rhombohedral cadmium metastannate; hybrid DFT (HSE06); theoretical band gap 2.63 eV [lab value: band gap = 3.07 eV (ilmenite)]
SrNi5As3 (Cmcm), (113) surface, no spin; DFT (r2SCAN); surface energy 1.17 J/m2
Co3FeNi3 (R3); DFT (r2SCAN); magnetic moment 1.46 μB/atom
O7Pt2Sc2 (Fd-3m); DFT (r2SCAN); volume 10.9 Å³/atom
B2 FeCo (Pm-3m); r2SCAN+rVV10; theoretical band gap 0.00 eV [lab value: FeCo (phase not stated): band gap = 0 eV (metallic, no gap)]
CrO5P (Pnma), (102) facet; r2SCAN+rVV10 (remark: may be polar); surface energy 0.84 J/m2
BaLu2O4 (Pnma), temperature: 300, mass of: Lu, mass: 88.9; Boltzmann equation in r2SCAN, with Lu's mass set to 88.9; mean lattice thermal conductivity at 300 K by the Boltzmann equation in r2SCAN, with one element's mass changed 6.29 W/(m K); lattice thermal conductivity in its best direction at 300 K by the Boltzmann equation in r2SCAN, with one element's mass changed 10.14 W/(m K); lattice thermal conductivity in its worst direction at 300 K by the Boltzmann equation in r2SCAN, with one element's mass changed 4.05 W/(m K); ratio of the best direction's lattice thermal conductivity to the worst's at 300 K by the Boltzmann equation in r2SCAN, with one element's mass changed 2.50; mean lattice thermal conductivity with one isotope of each element at 300 K by the Boltzmann equation in r2SCAN, with one element's mass changed 6.31 W/(m K); mean width of the phonons, as a share of their frequency, at 300 K by the Boltzmann equation in r2SCAN, with one element's mass changed 2.09 %
In2SSn (I-42d), (102) facet; r2SCAN+rVV10; surface energy 0.57 J/m2